DFT results

- amorphous SiO2 with 4.1 OH per nm², band of the bend of OH bonded to Si (the highest in wavenumber of 3 such; one mode per cell) at the reacting site before the step O-H* + (O)2Hf(C5H5)(NMe2)* → (O)3Hf(C5H5)* + HNMe2 (earlier: HfCp(NMe2)3 binds at O-H and loses NMe2 as HNMe2, then the grafted group loses NMe2 as HNMe2 to another O-H), 1.5 nm² cell: rev-vdW-DF2 (remark: not checked against measurements; one small patch, and a learned potential made the glass) IR intensity per cell with the field normal to the surface 18 km/mol